{"formula": "asymmetric 28° (5̄ 5 6̄)/(1̄ 1 4̄) GB in θ-phase CuAl₂", "xc": "LAK + Landauer transport", "remark": "the same calculation in r2SCAN missed its lab check on pure metals' clean boundaries", "specific resistance [fΩ m²]": 1.27, "mean electron reflection probability (incident from the (-5 5 -6) grain) [%]": 54.2, "mean electron reflection probability (incident from the (-1 1 -4) grain) [%]": 57.6, "Landauer conductance per area [×10¹⁵ S/m²]": 0.4409}
{"formula": "Σ7 (21-30)[0001] symmetric tilt grain boundary in hcp Re", "xc": "PBEsol + SOC + Landauer transport", "remark": "the same calculation in r2SCAN missed its lab check", "specific resistance [fΩ m²]": 1.23, "mean electron reflection probability [%]": 54.1, "Landauer conductance per area [×10¹⁵ S/m²]": 0.4385}
{"formula": "hcp Hf bicrystal boundary of symmetric tilt type, GB plane (112̄2), tilt axis [11̄00]", "xc": "r2SCAN + Landauer transport", "remark": "this method missed its lab check", "specific resistance [fΩ m²]": 3.44, "mean electron reflection probability [%]": 64.5, "Landauer conductance per area [×10¹⁵ S/m²]": 0.1874}
{"formula": "Cu-Cu contact between fcc (111) faces with interfacial F at 3 at/nm²", "case": "written bottom/top, close-packed rows ∥, the two leads aligned with each other", "xc": "PBEsol + Landauer transport", "remark": "the same calculation in r2SCAN missed its lab check on sharp joins of pure metals; an idealized interface", "specific resistance [fΩ m²]": 0.247, "mean electron reflection probability [%]": 21.6, "Landauer conductance per area [×10¹⁵ S/m²]": 0.8745}
{"formula": "(103)/[010] STGB in C11b WSi₂", "xc": "r2SCAN + Landauer transport", "remark": "this method missed its lab check on pure metals' clean boundaries; sensitive to the cell, as the crystal has few channels", "specific resistance [fΩ m²]": 6.41, "mean electron reflection probability [%]": 50.1, "Landauer conductance per area [×10¹⁵ S/m²]": 0.07818}
{"formula": "the Σ57 (227)[1-10] symmetric tilt grain boundary in bcc W", "xc": "PBEsol + Landauer transport", "remark": "the same calculation in r2SCAN missed its lab check", "specific resistance [fΩ m²]": 1.35, "mean electron reflection probability [%]": 56.1, "Landauer conductance per area [×10¹⁵ S/m²]": 0.4149}
{"formula": "hcp Ru(0001) / 4 atomic planes of hcp Re(0001) / hcp Ru(0001) junction", "case": "bottom-to-top order, ≤1.3% strain, close-packed directions aligned", "xc": "r2SCAN + Landauer transport", "remark": "this method missed its lab check on sharp joins of pure metals; an idealized interface", "specific resistance [fΩ m²]": 0.485, "mean electron reflection probability [%]": 44.5, "Landauer conductance per area [×10¹⁵ S/m²]": 0.9168}
{"formula": "asymmetric 45.0° grain boundary (4 -4 1)/(-1 -14 10) (Σ99) in fcc Ir", "xc": "PBEsol + SOC + Landauer transport", "remark": "the same calculation in r2SCAN missed its lab check", "specific resistance [fΩ m²]": 0.701, "mean electron reflection probability (incident from the (4 -4 1) grain) [%]": 57.2, "mean electron reflection probability (incident from the (-1 -14 10) grain) [%]": 57.7, "Landauer conductance per area [×10¹⁵ S/m²]": 0.8199}
{"formula": "the Si-rich antiphase boundary on (0 0 1) with displacement vector 1/3[0 0 1] in C11b MoSi2", "xc": "LAK + Landauer transport", "remark": "the same calculation in r2SCAN missed its lab check on pure metals' clean boundaries; sensitive to the cell, as the crystal has few channels", "specific resistance [fΩ m²]": 4.57, "mean electron reflection probability [%]": 32.0, "Landauer conductance per area [×10¹⁵ S/m²]": 0.07005}
{"formula": "the bcc Mo(110) / 10.7 O atoms per nm² / bcc Mo(110) junction", "case": "listed from the bottom up, close-packed rows parallel", "xc": "r2SCAN + Landauer transport", "remark": "this method missed its lab check on sharp joins of pure metals; an idealized interface", "specific resistance [fΩ m²]": 2.65, "mean electron reflection probability [%]": 75.4, "Landauer conductance per area [×10¹⁵ S/m²]": 0.2849}
{"formula": "Σ17 (530)[001] symmetric tilt grain boundary in CsCl-type RhAl", "xc": "LAK + Landauer transport", "remark": "the same calculation in r2SCAN missed its lab check on pure metals' clean boundaries", "specific resistance [fΩ m²]": 3.81, "mean electron reflection probability [%]": 61.3, "Landauer conductance per area [×10¹⁵ S/m²]": 0.1607}
{"formula": "asymmetric 44.4° grain boundary (1 -11 5)/(-1 -1 1) (Σ21) in CsCl-type RuAl", "xc": "LAK + Landauer transport", "remark": "the same calculation in r2SCAN missed its lab check on pure metals' clean boundaries; a form of nearly equal energy has another resistance; may not be converged", "specific resistance [fΩ m²]": 1.59, "mean electron reflection probability (incident from the (1 -11 5) grain) [%]": 67.7, "mean electron reflection probability (incident from the (-1 -1 1) grain) [%]": 68.9, "Landauer conductance per area [×10¹⁵ S/m²]": 0.4290}
{"formula": "Σ59 (7-13)[11-2] symmetric tilt grain boundary in fluorite CoSi2", "xc": "r2SCAN + Landauer transport", "remark": "this method missed its lab check on pure metals' clean boundaries; a lower structure may exist", "specific resistance [fΩ m²]": 2.02, "mean electron reflection probability [%]": 61.7, "Landauer conductance per area [×10¹⁵ S/m²]": 0.3056}
{"formula": "a fault with a vector of about [0.67 -0.33 0.16], which began as the Al-rich antiphase boundary on (1 1 1) with displacement vector 1/2[1 -1 1] in CsCl-type IrAl", "xc": "r2SCAN + Landauer transport", "remark": "this method missed its lab check on pure metals' clean boundaries; it slid to another displacement vector as it relaxed; may not be converged", "specific resistance [fΩ m²]": 5.75, "mean electron reflection probability [%]": 64.1, "Landauer conductance per area [×10¹⁵ S/m²]": 0.1116}
{"formula": "Σ55 (756)[11-2] symmetric tilt grain boundary in fcc Al", "xc": "PBEsol + Landauer transport", "remark": "the same calculation in r2SCAN missed its lab check", "specific resistance [fΩ m²]": 0.275, "mean electron reflection probability [%]": 28.8, "Landauer conductance per area [×10¹⁵ S/m²]": 1.047}
{"formula": "Σ49 (853)[-111] symmetric tilt grain boundary in bcc Ta", "xc": "r2SCAN + Landauer transport", "remark": "this method missed its lab check", "specific resistance [fΩ m²]": 0.773, "mean electron reflection probability [%]": 57.1, "Landauer conductance per area [×10¹⁵ S/m²]": 0.7392}
{"formula": "junction of two C11b WSi₂(110) leads separated by 7 atomic planes of Ta-terminated NaCl-type TaN(111)", "case": "stack listed bottom to top, 3:7:3 surface unit cells, maximum strain 3.4%, twist between close-packed rows of successive crystals 19° then 19°", "xc": "PBEsol + Landauer transport", "remark": "the same calculation in r2SCAN missed its lab check on sharp joins of pure metals; an idealized interface; sensitive to the cell, as the crystal has few channels; a lower structure may exist", "specific resistance [fΩ m²]": 15.4, "mean electron reflection probability [%]": 68.6, "Landauer conductance per area [×10¹⁵ S/m²]": 0.04452}
{"formula": "the fcc Cu(111) / C11b Re2Al(103) junction", "case": "listed from the bottom up, matched at 18:5 surface cells, strained by up to 1.5%, each crystal's close-packed rows turned from the last one's by 3°", "xc": "r2SCAN + Landauer transport", "remark": "this method missed its lab check on sharp joins of pure metals; an idealized interface; it has moments that may be an artifact", "specific resistance [fΩ m²]": 1.40, "mean electron reflection probability (incident from the lower Cu) [%]": 66.4, "mean electron reflection probability (incident from the upper Re2Al) [%]": 38.1, "Landauer conductance per area [×10¹⁵ S/m²]": 0.3738}
{"formula": "rock-salt ZrN(001) / bcc Mo(110) junction", "case": "bottom layer named first, 4:6 surface-cell coincidence, residual strain ≤ 1.5%, close-packed rows at 11° to those of the preceding crystal", "xc": "LAK + Landauer transport", "remark": "the same calculation in r2SCAN missed its lab check on sharp joins of pure metals; an idealized interface", "specific resistance [fΩ m²]": 1.96, "mean electron reflection probability (incident from the lower ZrN) [%]": 67.2, "mean electron reflection probability (incident from the upper Mo) [%]": 68.8, "Landauer conductance per area [×10¹⁵ S/m²]": 0.3469}
{"formula": "the CsCl-type NiAl(110) / 6.9 O atoms per nm² / CsCl-type NiAl(110) junction", "case": "listed from the bottom up, close-packed rows parallel", "xc": "r2SCAN + Landauer transport", "remark": "this method missed its lab check on sharp joins of pure metals; an idealized interface", "specific resistance [fΩ m²]": 1.76, "mean electron reflection probability [%]": 64.4, "Landauer conductance per area [×10¹⁵ S/m²]": 0.3657}
{"formula": "the hcp Ru(0001) / 7 atomic planes of N-terminated rock-salt TaN(111) / hcp Ru(0001) junction", "case": "listed from the bottom up, matched at 4:3:4 surface cells, strained by up to 0.3%, each crystal's close-packed rows turned from the last one's by 30° then 30°", "xc": "PBEsol + Landauer transport", "remark": "the same calculation in r2SCAN missed its lab check on sharp joins of pure metals; an idealized interface", "specific resistance [fΩ m²]": 3.24, "mean electron reflection probability [%]": 84.3, "Landauer conductance per area [×10¹⁵ S/m²]": 0.2601}
{"formula": "asymmetric 75° grain boundary (1 -4 2)/(-1 0 6) in L10 TiAl", "xc": "LAK + Landauer transport", "remark": "the same calculation in r2SCAN missed its lab check on pure metals' clean boundaries; a form of nearly equal energy has another resistance; without spin, though a magnetic state lies lower", "specific resistance [fΩ m²]": 2.35, "mean electron reflection probability (incident from the (1 -4 2) grain) [%]": 67.3, "mean electron reflection probability (incident from the (-1 0 6) grain) [%]": 62.7, "Landauer conductance per area [×10¹⁵ S/m²]": 0.2763}
{"formula": "hcp Ru bicrystal boundary of symmetric tilt type, GB plane (101̄3), tilt axis [12̄10]", "xc": "r2SCAN + Landauer transport", "remark": "this method missed its lab check; may not be converged", "specific resistance [fΩ m²]": 0.318, "mean electron reflection probability [%]": 35.8, "Landauer conductance per area [×10¹⁵ S/m²]": 1.127}
{"formula": "bcc Mo(110) / bcc W(110) junction", "case": "listed from the bottom up, strained by up to 0.3%, each crystal's close-packed rows turned from the last one's by 32°", "xc": "r2SCAN + Landauer transport", "remark": "this method missed its lab check; an idealized interface", "specific resistance [fΩ m²]": 1.45, "mean electron reflection probability (incident from the lower Mo) [%]": 65.3, "mean electron reflection probability (incident from the upper W) [%]": 50.8, "Landauer conductance per area [×10¹⁵ S/m²]": 0.4005}